Simulation summary

rhombohedral Zr3O (11-23)/cubic ZnTe (100)
functional: r2SCAN+rVV10
d_min (film–substrate): 2.68 Å
interface dipole barrier: 0.0865 eV

P4/mmm TiAl(110) on F-43m GaAs(110), fit 2
functional: r2SCAN+rVV10
d_min (film–substrate): 2.50 Å
interface dipole barrier: -0.452 eV

cubic FeNi3 (111)/rhombohedral MgTiO3 (0001)
functional: r2SCAN+rVV10
d_min (film–substrate): 2.33 Å
interface dipole barrier: 2.02 eV

tetragonal TaO2 (100)/cubic BN (111)B, fit 2
functional: r2SCAN+rVV10
d_min (film–substrate): 1.36 Å
interface dipole barrier: -0.708 eV